Calculated properties

cubic CuZnGe in No. 216 | r2SCAN | redness minus yellowness (a* − b*): 31
Zr4N3H in Pm-3m | r2SCAN | ΔH_f: -1.5 eV per atom
CaN in C2/m | r²SCAN+rVV10 | volume per atom: 17 Å3/atom
trigonal AgBiCdSe₃ in No. 156 | r²SCAN+rVV10 (remark: without LO-TO splitting) | maximum zone-center phonon frequency (no LO-TO splitting): 174 1/cm